In2Al3GaAs4Sb2 [Cm, monoclinic]
functional: GGA-PBEsol
enthalpy of formation: -0.20 eV per atom

ordered CdS0.2Se0.8 [I-4m2, tetragonal]
functional: r2SCAN+D3(BJ)-ATM
enthalpy of formation: -0.76 eV per atom

HfPt [P2_1/m, monoclinic]
functional: GGA-PBEsol
remark: doubtful: it relaxed to a cell whose proportions differ from the given one's by over 8%
enthalpy of formation: -1.11 eV per atom
measured: HfPt (phase not stated): formation enthalpy = -226.7 kJ/mol (crystal structure not reported)

TaPt3 [Pm-3m, cubic]
functional: HSE
remark: doubtful: it includes the strain energy of another functional's geometry
enthalpy of formation: -0.66 eV per atom

Na2MoBr6 [R-3, rhombohedral]
functional: r2SCAN+rVV10
enthalpy of formation: -1.36 eV per atom

Y2PdCd [P4/mmm, tetragonal]
functional: GGA-PBEsol
enthalpy of formation: -0.62 eV per atom

ordered Ca2SiSe3.5S0.5 [Pm, monoclinic]
functional: GGA-PBEsol
enthalpy of formation: -1.37 eV per atom

LiCdSeCl [R3m]
functional: DFT-LDA
remark: doubtful: it includes the strain energy of another functional's geometry
enthalpy of formation: -1.15 eV per atom

SrMg3Si2 [Pn-3m]
functional: GGA-PBEsol
enthalpy of formation: -0.05 eV per atom

BaPb2Te3 [P-3m1, trigonal]
functional: AM05
enthalpy of formation: -0.89 eV per atom

ordered InAs0.8P0.2 [Imm2, orthorhombic]
functional: HSE
enthalpy of formation: -0.35 eV per atom

Ba4MgZn [P4/mmm]
functional: SevenNet-0 (machine-learned potential)
enthalpy of formation: -0.15 eV per atom